We ran PBE0-D3(BJ) on r²SCAN+rVV10 geometries on the reaction Si-O + HF → Si-F + H-O of one molecule with one Si-O bond in normal-density SiO<sub>2</sub> continuous random network generated by bond switching (one bond chosen as representative, 1.63 Å long, coordination 4 O at the attacked Si and 2 Si at the leaving O, angle at that O 130°) (remark: not checked against measurements; the glass is a bond-switching model) and found that its energy of the molecule beside the bond before it reacts (relative to the free gas and the empty glass) is -0.39 eV.

We ran DD-PBE0 on hydrogen interstitial (H_i) in low-density amorphous InGaZnO<sub>4</sub>, density 5.53 g/cc (averaged over sites, E<sub>F</sub> = CBM, ½H<sub>2</sub> reference) (remark: a learned potential made the glass; not checked against measurements; some of its traps are shallow in r2SCAN, and may ionise in a larger cell) and found that its formation energy (charge -1) is -0.10 eV.

When C<sub>2</sub>H<sub>5</sub>* dissociation to CH<sub>3</sub>CH* + H* at the (0001) surface of ruthenium is calculated with optB88-vdW//rev-vdW-DF2 (remark: the same calculation in rev-vdW-DF2 missed its lab check), the activation barrier from the adsorbed reactant is 0.29 eV.

We ran transition-state theory on HSE06-D3(BJ)//r²SCAN+rVV10 on the reaction SiH2Cl2(g) → SiH2Cl* + Cl* (dissociative adsorption) at the two atoms of one dimer (bare Si and bare Si) on otherwise Br-covered Si(001)-2×1 (2.36 nm² cell) (remark: r2SCAN+rVV10 missed its lab check on barriers) and found that its log10 of the rate of crossing the barrier in s⁻¹ (from the gas at 1 Torr, per free site, 800 °C) is 4.2, its log10 of the rate of crossing the barrier in s⁻¹ (from the gas at 1 Torr, per free site, 1000 °C) is 3.8, its log10 of the rate constant of crossing the barrier in s⁻¹ (from the adsorbed state, 400 °C) is 11.3, its log10 of the rate constant of crossing the barrier in s⁻¹ (from the adsorbed state, 600 °C) is 11.5, its log10 of the rate constant of crossing the barrier in s⁻¹ (from the adsorbed state, 800 °C) is 11.7 and its log10 of the rate constant of crossing the barrier in s⁻¹ (from the adsorbed state, 1000 °C) is 11.8.

When the reaction O-H* + Hf(MeCp)2Me(OMe) → O-Hf(MeCp)2Me* + MeOH (Hf(MeCp)2Me(OMe) = methoxo(methyl)bis(methylcyclopentadienyl)hafnium) at a full inhibitor layer of butanethiol (bound by BuSH + OH* → C4H9S* + H2O; 3.3 per nm²) on amorphous HfO2 with 6.7 OH per nm² (1.19 nm² cell, gas at 10 Pa) is calculated with transition-state theory on HSE06-D3(BJ)//r²SCAN+rVV10 (remark: not checked against measurements; a surface atom is drawn up, over an unknown barrier; an unconfirmed saddle; one patch of a glass that a learned potential made; other bonds change too; the separated products may be too high; with estimated vibrations), the log10 of the net rate per site in s⁻¹, ignoring competing reactions (150 °C) is -12.9, the log10 of the net rate per site in s⁻¹, ignoring competing reactions (250 °C) is -11.3 and the log10 of the net rate per site in s⁻¹, ignoring competing reactions (350 °C) is -10.3.